Simulation summary

Calculations on a Zn atom (bonded to 4 O; 2.87 Å from the defect) at an O vacancy holding two H (charge 0; as two H on metals; the missing O was bonded to 2 In and 1 Zn; nearest metals In at 2.0 Å, In at 2.1 Å, Zn at 2.2 Å, Ga at 2.9 Å and Zn at 3.3 Å) in amorphous InGaZnO4 generated with a cooling rate of 3 K/ps with DFT (r2SCAN) (remark: such values missed their lab check; a learned potential made the glass; the sign means little, as η is near 1) yield a quadrupole coupling C_Q of ⁶⁷Zn of 29.1 MHz and a field-gradient asymmetry η of 0.94.